Q: What does r²SCAN+rVV10 give for beryllium arsenide in I-42d?
A: The ΔHf is -0.17 eV per atom.

Task: estimate the r²SCAN+U result for Ag3F5KNa in I4mm.
Answer: magnetic moment 0.00 μB per atom

Task: estimate the DD-r²SCANH with spin-orbit coupling result for gallium(II) bromide in Pnna.
Answer: offset of the lowest direct gap above the band gap computed with DD-r²SCANH 0.02 eV

Q: What does r2SCAN meta-GGA give for Ag33In8Sm7 in R3m (remark: 4f moments left out)?
A: The magnetic moment is 0.00 μB per atom.

Q: What does r2SCAN meta-GGA give for CGaZr2 MAX phase?
A: The ΔHf is -0.83 eV per atom.

Task: estimate the r2SCAN meta-GGA result for AuGaLa in P-6m2.
Answer: theoretical density 9.44 g/cm³, E_compound − E_competing phases 28 meV/atom and N(EF) 0.65 per eV per atom

Task: estimate the r2SCAN meta-GGA result for ThFe12 in I4/mmm.
Answer: mean atomic volume 13.5 Å³/atom

Task: estimate the r²SCAN+rVV10 result for CsTaS3 in Pna21.
Answer: shear modulus G 12 GPa and elastic modulus 30 GPa

Task: estimate the r2SCAN meta-GGA result for ordered VSe0.25S0.75 in P6_3/mmc.
Answer: calculated energy band gap 1.06 eV

Q: What does HSE06 hybrid DFT give for silicon nitride imide in Cmc2_1?
A: The calculated energy band gap is 6.56 eV.

Task: estimate the r2SCAN meta-GGA result for CuF6Sr2 in Cmce.
Answer: theoretical density 4.87 g/cm³ and cohesive energy (E_coh) 4.83 eV per atom
In experiments on CuF6Sr2 (P-4b2), the density is 4.29 g/cm³ (powder, direct density measurement).

Q: What does r²SCAN+U give for Sr2CrRuO6 in P4/mcc?
A: The ΔHf is -2.44 eV per atom.

Q: What does r2SCAN meta-GGA give for Na2InBi in Fm-3m?
A: The magnetic moment is 0.00 μB per atom.

Q: What does r²SCAN+rVV10 give for FO2Pa in P2_1/c?
A: The mean atomic volume is 13.4 Å³/atom.

Task: estimate the an optimally tuned hybrid (PBE-based, with a spin-orbit correction) result for barium tetraborate in Pmn2_1.
Answer: calculated Eg,dir − Eg,fund (OT hybrid functional) 0.37 eV

Task: estimate the HSE06 hybrid DFT result for CuK3O2 in Ibam.
Answer: calculated minimum direct band gap 3.20 eV

Task: estimate the r2SCAN meta-GGA result for La2PtSi3 in P6/mmm.
Answer: phonon-limited resistivity at 300 K along the most conductive direction (r2SCAN) 74.89 μΩ·cm, r2SCAN electrical resistivity anisotropy ratio (max/min) 1.02, phonon contribution to the resistivity at 77 K (Ziman formula, r2SCAN meta-GGA) 12.38 μΩ·cm, r2SCAN phonon-limited TCR at 300 K 0.362 % per K, τ_Drude (300 K, r2SCAN) 7.3 fs and r2SCAN plasma frequency 2.99 eV

Q: What does r2SCAN meta-GGA give for Ba2CeO6W in Fm-3m?
A: The mean atomic volume is 15.7 Å³/atom.

Task: estimate the r2SCAN meta-GGA result for Cu4Ge4Zr3 in Immm.
Answer: magnetic moment 0.00 μB per atom

Q: What does r²SCAN+rVV10 give for Bi2MnO3F3 in Pc?
A: The theoretical density is 8.02 g/cm³ and the cohesive energy (E_coh) is 4.35 eV per atom.

Task: estimate the r2SCAN meta-GGA result for KO6RuW in P4/nmm.
Answer: mean atomic volume 13.4 Å³/atom

Q: What does HSE06 hybrid DFT give for BaF3Fr in Pnma?
A: The calculated energy band gap is 7.28 eV.

Q: What does r²SCAN+U give for O6SbV2 in P4_2/mnm (remark: the magnetic order is undecided)?
A: The magnetic moment is 0.00 μB per atom.

Q: What does r²SCAN+rVV10 give for GaSeSi2 in P-3m1?
A: The mean atomic volume is 22.4 Å³/atom.